Simulation summary

With r²SCAN shifted to the HSE06 gap, we obtain for SrGdAgS3 (space group C2/m, no. 12) a refractive index at long wavelengths of 2.43, an electronic permittivity of 5.92, a refractive index at 589 nm of 2.61, a birefringence at long wavelengths of 0.025, a birefringence at 589 nm of 0.056 and an onset of direct absorption at 1 per μm of 2.46 eV.